DFT results

crystal & symmetry & system & method & result \\
\hline
BiPbF7 & P-1 & - & rVV10 & m$_{h}$* (harmonic average over directions) 2.290 m_0; isotropic shear modulus μ (Hill approximation) 9.38 GPa; Hill Young's modulus E$_{H}$ 25.07 GPa; ν$_{VRH}$ 0.337 \\
BaCrS$_{2}$ & P4/nmm, tetragonal & spins up-up-down-down & WC & net magnetization 0.0 μ_B/atom \\
Na2CO3 & P21/m & - & HSE06 & theoretical electronic band gap 5.7 eV \\
AgSi2Sb2As & Cc & - & r2SCAN & theoretical electronic band gap 0.0 eV \\